[PBEsol on rescaled r2SCAN geometries] RuSi (space group Pm-3m), migration of the argon interstitial, at the energy minimum Ar displaces one Si atom and sits on its lattice site (remark: not checked against measurements; the small cell strains the interstitial, raising its energy; the small cell strains the saddle, raising its energy): migration barrier for 3D diffusion without ZPE correction = 1.29 eV, 3D diffusion barrier with r2SCAN zero-point correction = 1.27 eV
[PBEsol on rescaled r2SCAN geometries] Ni₂Si (space group Pnma), migration of the sulfur interstitial (remark: not checked against measurements; the small cell strains the interstitial, raising its energy; the small cell strains the saddle, raising its energy; an unconverged hop may be higher): migration barrier for 3D diffusion without ZPE correction = 0.52 eV, 3D diffusion barrier with r2SCAN zero-point correction = 0.51 eV
[DFT (r2SCAN)] Ti2N (space group P42/mnm), B migration by the interstitial mechanism (remark: not checked against measurements): migration barrier for 3D diffusion without ZPE correction = 2.70 eV, Em (3D diffusion, with ZPE) = 2.69 eV
[r2SCAN+rVV10 on rescaled r2SCAN geometries] Ti2AlC (space group P63/mmc), P migration by the interstitial mechanism (remark: not checked against measurements): migration barrier for 3D diffusion without ZPE correction = 5.75 eV, 3D diffusion barrier with r2SCAN zero-point correction = 5.75 eV
[r2SCAN+rVV10 on rescaled r2SCAN geometries] Ta₄N₃ (space group I4/mmm), migration of the hydrogen interstitial (remark: not checked against measurements): migration barrier for 3D diffusion without ZPE correction = 3.24 eV, 3D diffusion barrier with r2SCAN zero-point correction = 3.36 eV
[PBEsol on rescaled r2SCAN geometries] WC (space group P-6m2), migration of the bromine interstitial, at the energy minimum Br displaces one C atom and sits on its lattice site (remark: not checked against measurements; the small cell strains the interstitial, raising its energy; the small cell strains the saddle, raising its energy; a lower path may have been missed): migration barrier for 3D diffusion without ZPE correction = 6.35 eV, 3D diffusion barrier with r2SCAN zero-point correction = 6.34 eV
[RPBE on rescaled r2SCAN geometries] Re (space group P6₃/mmc), migration of the fluorine interstitial (remark: not checked against measurements; reaching this path from the most stable site may cost more): migration barrier for 3D diffusion without ZPE correction = 1.40 eV, 3D diffusion barrier with r2SCAN zero-point correction = 1.36 eV
[r2SCAN+rVV10 on rescaled r2SCAN geometries] Ti5Si3 (space group P63/mcm), S migration by the interstitial mechanism (remark: not checked against measurements; a lower path may have been missed): migration barrier for 3D diffusion without ZPE correction = 6.34 eV, 3D diffusion barrier with r2SCAN zero-point correction = 6.33 eV
[DFT (r2SCAN)] ZrSi2 (space group Cmcm), Cl migration by the interstitial mechanism, at rest Cl takes a site of Si and pushes that atom out (remark: not checked against measurements; reaching this path from the most stable site may cost more): migration barrier for 3D diffusion without ZPE correction = 2.48 eV, Em (3D diffusion, with ZPE) = 2.49 eV
[r2SCAN+rVV10 on rescaled r2SCAN geometries] VC (space group Fm-3m), F migration by the interstitial mechanism, at rest F takes a site of C and pushes that atom out (remark: not checked against measurements; run without spin, though r2SCAN would give the crystal moments; the small cell strains the saddle, raising its energy; a lower path may have been missed): migration barrier for 3D diffusion without ZPE correction = 4.16 eV, 3D diffusion barrier with r2SCAN zero-point correction = 4.17 eV
[RPBE on rescaled r2SCAN geometries] AuAl₂ (space group Fm-3m), migration of the helium interstitial, the diffusing helium pushes a host aluminum atom off its site and takes its place along the way (remark: not checked against measurements): migration barrier for 3D diffusion without ZPE correction = 2.18 eV, 3D diffusion barrier with r2SCAN zero-point correction = 2.15 eV
[DFT (r2SCAN)] Mo3Al (space group Pm-3n), Ar migration by the interstitial mechanism (remark: not checked against measurements): migration barrier for 3D diffusion without ZPE correction = 0.37 eV, Em (3D diffusion, with ZPE) = 0.36 eV